Calculated properties

We ran transition-state theory on rev-vdW-DF2//r2SCAN+rVV10 on the reaction Si3H8 → SiH2(SiH3)* + SiH3* (opening one of the surface's Si-O bonds) on dried amorphous SiO2, with strained, exposed Si and 1.4 free OH per nm² (1.45 nm² cell, gas at 10 Pa) (remark: this method missed its lab check on sticking probabilities; one patch of a glass that a learned potential made; the slab has a lower form; with estimated vibrations) and found that its log10 of the rate constant of the reaction from the adsorbed state in s⁻¹ (250 °C) is 1.3. When the reaction [C2F3O2]* + MoO2Cl2 → Cl* + [C2F3O2]MoO2Cl* at a full inhibitor layer of CF3COOH (bound by CF3COOH + OH* → C2O2F3* + H2O; 3.6 per nm²), less one molecule per cell, on OH-terminated amorphous Al2O3 (7.2 OH nm⁻²) (1.11 nm² periodic slab, gas held at 10 Pa) is calculated with transition-state theory on HSE06-D3(BJ)//r2SCAN+rVV10 (remark: not checked against measurements; one patch of a glass that a learned potential made; the slab has a lower form; with estimated vibrations), the log10 of the rate constant of the reaction from the adsorbed state in s⁻¹ (400 °C) is 1.2. When the reaction N-H* + HfCp(OMe)3 → N-Hf(OMe)3* + CpH (HfCp(OMe)3 = (cyclopentadienyl)trimethoxohafnium) on a-Si3N4 with 4.3 NH2/nm² and 4.3 NH/nm² (1.16 nm² periodic slab, gas held at 10 Pa) is calculated with transition-state theory on optB88-vdW//r2SCAN+rVV10 (remark: r2SCAN+rVV10 missed its lab check on sticking probabilities; its edge-sharing tetrahedra may be unusually reactive; one patch of a glass that a learned potential made; the slab has a lower form; with estimated vibrations), the log10 of the rate constant of the reaction from the adsorbed state in s⁻¹ (250 °C) is 3.3.